DFT results

Crystal & Symmetry & System & Theory & Electron affinity [eV] & lab value \\
\hline
SiP & - & freestanding sheet & optB88-vdW & 4.05 & - \\
rutile TiO2 & P42/mnm & (110) surface, 9.6 Å film & PW91 & 5.80 & TiO2 (rutile, P42/mnm): electron affinity 3.9 eV (approximate) \\
zincblende GaN & No. 216 & (110) surface plane, 8.0 Å thick layer & PBE & 4.19 & GaN (wurtzite, P63mc): electron affinity 4.1 eV (298 K) \\
CuAlNCl & No. 156 & (11$\bar{2}$0) surface plane, 6.5 Å thick layer & PBE+D3 & 3.60 & - \\